Simulation summary

r2SCAN+rVV10 predicts that Pt2 Se4 Th1 (Cmmm, #65) has a ΔEf of -0.85 eV atom⁻¹.
DFT-r2SCAN gives Hg2Be9Te9 (P3m1) a ΔEf of -0.38 eV atom⁻¹.
DFT-r2SCAN gives Mo2 Si1 (I4/mcm, #140) a ΔEf of -0.32 eV atom⁻¹.
r2SCAN+rVV10 gives In3TaS2 (R3m) a ΔEf of -0.67 eV atom⁻¹.
DFT-r2SCAN gives CsCuTe2SeS (P212121) a ΔEf of -0.48 eV atom⁻¹.
Measurements on Na2 O7 W2 (Cmce) find a formation enthalpy of -574.8 kcal/mol (298 K). DFT-r2SCAN gives Na2 O7 W2 (Cmce, #64) a ΔEf of -2.34 eV atom⁻¹.
r2SCANh predicts that Mg5WC4 (Pmmn) has a ΔEf of 0.07 eV atom⁻¹.
DFT-r2SCAN gives Au2 Ba2 Sn15 (C2/m, #12) a ΔEf of -0.21 eV atom⁻¹.
r2SCAN+rVV10 gives NbTe3I (C2/c) a ΔEf of -0.41 eV atom⁻¹.
DFT-r2SCAN gives Mg11N (P-3m1) a ΔEf of -0.15 eV atom⁻¹.
HSEsol gives GaSI7 (Pc) a ΔEf of -0.23 eV atom⁻¹.
DFT-r2SCAN predicts that Ca1 O4 Te1 (Pbcn, #60) has a ΔEf of -1.96 eV atom⁻¹.